Computed values

* amorphous SiO2 with 4.1 OH per nm², reaction [C6H4N3]* + RuO4 → [C6H4N3]O2RuO2* at a full inhibitor layer of benzotriazole (bound by benzotriazole + OH* → C6H4N3* + H2O; 2.1 per nm²), 1.45 nm² cell, gas at 10 Pa: transition-state theory on HSE06-D3(BJ)//r²SCAN+rVV10 (remark: not checked against measurements; one patch of a glass that a learned potential made; the slab has a lower form; with estimated vibrations) Arrhenius activation energy of the surface reaction starting from the adsorbed state at 250 °C 0.69 eV, log10 of the surface reaction rate constant relative to the adsorbed state, k in s⁻¹, T = 250 °C 5.4, log10 of the back-reaction rate constant in s⁻¹ at 250 °C -4.2, base-10 logarithm of the per-site forward rate in s⁻¹ at 250 °C, assuming no reverse reaction -0.2
* OH-terminated amorphous Al2O3 (7.2 OH nm⁻²), reaction Mo(CO)6 → Mo(CO)5* + CO at a full inhibitor layer of 1,2,4-triazole (bound by triazole + OH* → C2H2N3* + H2O; 2.7 per nm²), 1.11 nm² supercell, gas pressure 10 Pa: transition-state theory on r²SCAN+rVV10 (remark: not checked against measurements; one patch of a glass that a learned potential made; the slab has a lower form; with estimated vibrations) Arrhenius activation energy of the surface reaction starting from the adsorbed state at 250 °C 1.52 eV, log10 of the first-order pre-exponential factor for reaction of the adsorbed species in s⁻¹ at 250 °C 11.9, log10 of the surface reaction rate constant relative to the adsorbed state, k in s⁻¹, T = 250 °C -2.7, log10 of the back-reaction rate constant in s⁻¹ at 250 °C 8.1, log10 of the fraction of impinging molecules that react at 250 °C -12.6
* NH2/NH-terminated amorphous Si3N4 (4.3 NH2/nm², 4.3 NH/nm²), reaction N-H* + Hf(NMe2)4 → N-Hf(NMe2)3* + HNMe2 (Hf(NMe2)4 = tetrakis(dimethylamido)hafnium) at a full inhibitor layer of acetic acid (bound by AcOH + NH2* → C2H3O2* + NH3; 4.3 per nm²), 1.16 nm² supercell, gas pressure 10 Pa: transition-state theory on r²SCAN+rVV10 (remark: not checked against measurements; its edge-sharing tetrahedra may be unusually reactive; one patch of a glass that a learned potential made; the slab has a lower form; with estimated vibrations) Arrhenius activation energy of the surface reaction starting from the adsorbed state at 250 °C 1.39 eV, log10 of the first-order pre-exponential factor for reaction of the adsorbed species in s⁻¹ at 250 °C 9.1, log10 of the surface reaction rate constant relative to the adsorbed state, k in s⁻¹, T = 250 °C -4.2, log10 of the back-reaction rate constant in s⁻¹ at 250 °C 8.4, log10 of the fraction of impinging molecules that react at 250 °C -16.0
* clean Ru(0001), reaction Ru(C6H6)(chd) → C12H13Ru* + H* (by C-H scission; Ru(C6H6)(chd) = (benzene)(1,3-cyclohexadiene)ruthenium) at a full inhibitor layer of bis(dimethylamino)dimethylsilane (bound by SiMe2(NMe2)2 → SiC6H17N2* + ½ H2; 1.9 per nm²), less one molecule per cell,, 1.57 nm² supercell, gas pressure 10 Pa: transition-state theory on optB88-vdW//r²SCAN+rVV10 (remark: not checked against measurements; a higher saddle may lie on the way; with estimated vibrations) Arrhenius activation energy of the surface reaction starting from the adsorbed state at 250 °C 0.27 eV, log10 of the surface reaction rate constant relative to the adsorbed state, k in s⁻¹, T = 250 °C 10.5, log10 of the back-reaction rate constant in s⁻¹ at 250 °C 7.4, log10 of the fraction of impinging molecules that react at 250 °C 0.0